Calculations on the addition MoOCl4(g) + HI(g) → Mo(OH)Cl4I(g) with transition-state theory with Eckart tunneling on ωB97M-V//ωB97X-D3(BJ) (remark: not checked against measurements; may be far slower at low pressure) yield a log10 of the rate constant in cm³ molecule⁻¹ s⁻¹ (100 °C, high-pressure limit) of -30.7, a log10 of the rate constant in cm³ molecule⁻¹ s⁻¹ (200 °C, high-pressure limit) of -27.1, a log10 of the rate constant in cm³ molecule⁻¹ s⁻¹ (300 °C, high-pressure limit) of -24.7 and a log10 of the rate constant in cm³ molecule⁻¹ s⁻¹ (400 °C, high-pressure limit) of -23.0.

With transition-state theory with Eckart tunneling on ωB97M-V//ωB97X-D3(BJ), we obtain for the gas-phase abstraction Ir(EtCp)(chd) + H → Ir(cyclo[CH2CHCHCHCHCH])(EtCp) + H2 (chd: 1,3-cyclohexadiene) (remark: not checked against measurements) a log10 of the rate constant in cm³ molecule⁻¹ s⁻¹ (100 °C, high-pressure limit) of -13.4, a log10 of the rate constant in cm³ molecule⁻¹ s⁻¹ (200 °C, high-pressure limit) of -12.9, a log10 of the rate constant in cm³ molecule⁻¹ s⁻¹ (300 °C, high-pressure limit) of -12.5 and a log10 of the rate constant in cm³ molecule⁻¹ s⁻¹ (400 °C, high-pressure limit) of -12.2.

With transition-state theory with Eckart tunneling on r2SCAN-D4//ωB97X-D3(BJ), we obtain for GeCl4 + SiH2Cl2 → GeCl3SiHCl2 + HCl (silylation, gas phase) (remark: not checked against measurements) a log10 of the rate constant in cm³ molecule⁻¹ s⁻¹ (100 °C, high-pressure limit) of -45.3, a log10 of the rate constant in cm³ molecule⁻¹ s⁻¹ (200 °C, high-pressure limit) of -38.7, a log10 of the rate constant in cm³ molecule⁻¹ s⁻¹ (300 °C, high-pressure limit) of -34.4 and a log10 of the rate constant in cm³ molecule⁻¹ s⁻¹ (400 °C, high-pressure limit) of -31.3.

With transition-state theory with Eckart tunneling on PW6B95-D3(BJ)//ωB97X-D3(BJ), we obtain for Ru(CO)4 + CH3OH → RuH(CH3O)(CO)4 (gas phase, oxidative addition) (remark: the same calculation in ωB97M-V missed its lab check on rates; may be far slower at low pressure) a log10 of the rate constant in cm³ molecule⁻¹ s⁻¹ (100 °C, high-pressure limit) of -25.8, a log10 of the rate constant in cm³ molecule⁻¹ s⁻¹ (200 °C, high-pressure limit) of -23.6, a log10 of the rate constant in cm³ molecule⁻¹ s⁻¹ (300 °C, high-pressure limit) of -22.0 and a log10 of the rate constant in cm³ molecule⁻¹ s⁻¹ (400 °C, high-pressure limit) of -20.8.

With transition-state theory with Eckart tunneling on ωB97M-V//ωB97X-D3(BJ), we obtain for WOCl4 + Al(C2H5)3 → WO(C2H5)Cl3 + Al(C2H5)2Cl (gas-phase ligand exchange) (remark: not checked against measurements; overstated, as the saddle lies below the reactants) a log10 of the rate constant in cm³ molecule⁻¹ s⁻¹ (100 °C, high-pressure limit) of -13.2, a log10 of the rate constant in cm³ molecule⁻¹ s⁻¹ (200 °C, high-pressure limit) of -13.8, a log10 of the rate constant in cm³ molecule⁻¹ s⁻¹ (300 °C, high-pressure limit) of -14.2 and a log10 of the rate constant in cm³ molecule⁻¹ s⁻¹ (400 °C, high-pressure limit) of -14.4.

With transition-state theory with Eckart tunneling on CCSD(T)//ωB97X-D3(BJ), we obtain for Ni(CH2CHCH2)2 + SiH4 → Ni(CH2CHCH2)(SiH3) + CH3CHCH2 (silylation, gas phase) (remark: not checked against measurements; a large T1 diagnostic; its basis overbinds saddles with such heavy atoms, so the barrier is probably too low) a log10 of the rate constant in cm³ molecule⁻¹ s⁻¹ (100 °C, high-pressure limit) of -23.0, a log10 of the rate constant in cm³ molecule⁻¹ s⁻¹ (200 °C, high-pressure limit) of -19.7, a log10 of the rate constant in cm³ molecule⁻¹ s⁻¹ (300 °C, high-pressure limit) of -18.2 and a log10 of the rate constant in cm³ molecule⁻¹ s⁻¹ (400 °C, high-pressure limit) of -17.3.

With transition-state theory with Eckart tunneling on r2SCAN-D4//ωB97X-D3(BJ), we obtain for the gas-phase silylation Ir(MeCp)(chd) + SiH4 → Ir(SiH3)(chd) + MeCpH (MeCpH: 1-methylcyclopentadiene, chd: 1,3-cyclohexadiene) (remark: not checked against measurements; in ωB97M-V at 300 °C it's limited by the products' separation, so only an upper bound; part of the path wasn't followed, so the barrier may be higher) a log10 of the rate constant in cm³ molecule⁻¹ s⁻¹ (100 °C, high-pressure limit) of -33.5, a log10 of the rate constant in cm³ molecule⁻¹ s⁻¹ (200 °C, high-pressure limit) of -27.7, a log10 of the rate constant in cm³ molecule⁻¹ s⁻¹ (300 °C, high-pressure limit) of -24.0 and a log10 of the rate constant in cm³ molecule⁻¹ s⁻¹ (400 °C, high-pressure limit) of -21.4.

Calculations on the gas-phase abstraction Ru(C2H5)Cp(CO)2 + H → Ru(CH3CH)Cp(CO)2 + H2 with transition-state theory with Eckart tunneling on r2SCAN-D4//ωB97X-D3(BJ) (remark: not checked against measurements) yield a log10 of the rate constant in cm³ molecule⁻¹ s⁻¹ (100 °C, high-pressure limit) of -9.5, a log10 of the rate constant in cm³ molecule⁻¹ s⁻¹ (200 °C, high-pressure limit) of -9.7, a log10 of the rate constant in cm³ molecule⁻¹ s⁻¹ (300 °C, high-pressure limit) of -9.8 and a log10 of the rate constant in cm³ molecule⁻¹ s⁻¹ (400 °C, high-pressure limit) of -9.9.